Task: estimate the HSE06 result for the point defect Hᵢ in baddeleyite-type hafnium oxide (charge state +1).
Answer: nearest-neighbor H–Hf distance 2.33 Å, bond-stretching force constant k between H and its nearest Hf neighbor 2.8 eV/Å², 4th shortest H–O interatomic distance 2.50 Å and H–O stretching force constant for the 4th nearest O atom -0.6 eV/Å²